Simulation summary

HSE06 run on Si, O interstitial defect adjacent to Au on a lattice site (O_i–Au_Si), charge 0, spin 1/2, about Cs symmetry, nucleus: Si with 4 Si at 2.35 to 2.36 Å, 2.36 Å from the atom with the most spin, mean of 2 alike (remark: the isotropic part lacks core polarization) finished: eigenvalue of A(²⁹Si) closest to zero = -11.3 MHz, ²⁹Si A-tensor principal component of second-largest magnitude = -12.7 MHz, largest-magnitude principal component of A(²⁹Si) = -24.7 MHz
rev-vdW-DF2//r2SCAN+rVV10 run on H-terminated Si0.5Ge0.5(100)-(2×1) with one H per dimer atom, etch step (*Ge)(*GeH)(*Si)Si(OH) + H2O(g) → (*Ge)(*Si)Si(OH)2 + *GeH2 (H2O breaking the Si-Ge dimer bond), at the Si that starts bonded to O at 1.66, Si at 2.36, Ge at 2.40 and Ge at 2.46 Å, whose 2.46 Å bond breaks, 1.22 nm² cell (remark: not checked against measurements; one random arrangement of the alloy) finished: energy change on adsorption of the intact reactant (negative if bound) = -0.43 eV, energy of the product state with respect to the non-interacting reactants = -0.92 eV
r2SCAN run on GaAs in No. 216, ordered alloy formed by replacing 1 out of every 8 Ga atoms with Mg, neutral Ga7MgAs8 cell of symmetry F-43m, in tension along [111], other stresses relaxed finished: strain energy at 14.4% tensile strain = 131.5 meV/atom, strain energy at 15% tensile strain = 141.3 meV/atom, strain energy at 15.6% tensile strain = 150.9 meV/atom, strain energy at 16.2% tensile strain = 160.2 meV/atom, strain energy at 17.5% tensile strain = 175.1 meV/atom
r2SCAN+rVV10//rev-vdW-DF2 run on the reaction CO2* → CO* + O* on Rh(111) precovered with 9.9 CO per nm², 1.01 nm² cell (remark: not checked against measurements; the slab's lower magnetic state isn't used) finished: energy of reaction with all species adsorbed separately = 0.13 eV
HSE06 run on CuAu-ordered Ga0.5Al0.5As in No. 115, Ag atom occupying an Al lattice site (Ag_Al), an ordered alloy finished: lowest value of q among the stable charge states = -2 e
r2SCAN+rVV10 run on CH2-bridged OSG (SiCOH) with CH2 at 25% of the bridging sites (modeled as Si32C16O48H32), one HCl molecule, at one cell's bottleneck, in a ring of 10 Si, 3 C and 7 O atoms, centred 1.3 Å from the nearest atom of the undisturbed glass, closest contact H to O 1.71 Å, at the transition state (remark: the glass is a bond-switching model; the top is approximate, as no saddle converged) finished: atoms-in-molecules (AIM) net molecular charge = -0.04 e, molecular bond distance d_mol = 1.308 Å, maximum atomic displacement of the glass = 1.59 Å, strain energy E_strain of the host glass = 0.97 eV
B2GP-PLYP-D3(BJ)//ωB97X-D3(BJ) run on gaseous Co(NMe2), name: (dimethylamido)cobalt (remark: not checked against measurements; a ground state's spin is unsure) finished: adiabatic IE = 6.22 eV, vertical electron affinity (VEA) = 0.87 eV, electron affinity (adiabatic) = 1.07 eV
PBEsol run on (Ca, Zr)-codoped w-GaN with Ca on 8.33% and Zr on 8.33% of cation sites, stress-free, one quasi-random Ga40Ca4Zr4N48 cell (remark: not checked against measurements) finished: lattice constant a = 3.269 Å, unit-cell edge c = 5.232 Å
PBE0-D3(BJ)//ωB97X-D3(BJ) run on HfCl4 + N2H4 → Hf(NH2NH)Cl3 + HCl (gas-phase protonolysis) (remark: the same calculation in ωB97M-V missed its lab check on activation energies; the saddle lies below the separated products) finished: Δ‡H at 298 K (singlet PES, referenced to separated reactants) = 10.3 kJ/mol
B2GP-PLYP-D3(BJ)//ωB97X-D3(BJ) run on the gas-phase dissociative ionization e⁻ + FeCl(CO)3 → Fe(CO)3 + Cl⁺ + 2 e⁻ (remark: not checked against measurements; a ground state's spin is unsure; spin-contaminated) finished: thermodynamic threshold energy at 0 K = 16.44 eV
PBE0-D3(BJ) run on gas-phase reaction Pd(MeCp)2 → Pd(MeCp) + MeCp (remark: a ground state's spin is unsure) finished: shortest Pd-C distance to the leaving ligand in the reactant = 2.358 Å, longest Pd-C bond length to the leaving ligand in the reactant = 2.370 Å, total bond order to the leaving ligand (Wiberg-Mayer analysis) = 0.89, net Bader charge on the leaving group in the reactant = -0.25 e, D_e (frozen fragment geometries) = 278 kJ/mol
BEEF-vdW on rescaled rev-vdW-DF2 geometries run on Sb substituting for one Nb atom at a depth of 2.2 Å in Nb(110) (remark: the same calculation in rev-vdW-DF2 missed its lab check on pure metals) finished: reaction energy of Sb-for-Nb substitution by SbH3 gas, with 3/2 H2(g) and solid Nb as by-products = -1.62 eV, segregation energy relative to the equivalent site 4.6 Å below the surface (negative if this site is favored) = 0.51 eV
r2SCAN ΔSCF on r2SCAN+rVV10 geometries run on hydroxylated (-111) face of monoclinic-phase HfO2 bearing 2.3 terminal and 2.3 bridging OH groups per square nanometer, Al atom (bonded to O and 2 C, and to 2 O of the surface) of intact adsorbed AlMe2(OiPr), coverage 0.76 per nm² (remark: its lab check passed, but had no case like this; its calibration, in a metal, may not carry over) finished: Al 2p3/2 core-level binding energy (CLBE, from the surface's pre-adsorption vacuum level, aligned to one measured peak) = 78.30 eV
r2SCAN+rVV10 run on 3-layer stack of α-In2Se3 (fourfold side down) in AbBcA BaAcB AbBcA stacking, sites lettered from the bottom, anions in capitals (remark: not checked against measurements; rough, as the gap is nearly or fully closed) finished: interlayer binding energy per interface = 16.60 meV/Å², ΔV (top vacuum − bottom vacuum) = -2968.0 mV, 2D electric polarization along the upward surface normal = -26.279 pC/m
HSE06 run on rocksalt ZrP, r2SCAN structure finished: G/A (ballistic) across (001) = 0.693 ×10¹⁵ S/m², G/A (ballistic) across (110) = 0.790 ×10¹⁵ S/m², G/A (ballistic) across (111) = 0.838 ×10¹⁵ S/m²
r2SCAN+rVV10 run on MFM capacitor at 0 V (ferroelectric: tetragonal P4mm KNbO3 (001), both electrodes: Pt (001)), 17 cation planes thick, ending in NbO2, fcc Pt strained to fit the film, abrupt single-domain model (remark: this method missed its lab check; sensitive to the k-mesh; carriers spilled into the film in r2SCAN+rVV10, so barriers and fields reflect a pinned band edge, not the interface; includes any change in the interface's bonding) finished: change in the interfacial barrier E_C − E_F on ferroelectric switching (P away from minus toward the electrode) = 0.52 eV, change in electron barrier height on polarisation reversal (away from the electrode minus towards it, rescaled to a thick film) = 0.67 eV, effective electrode screening length (λ_eff) = 0.079 Å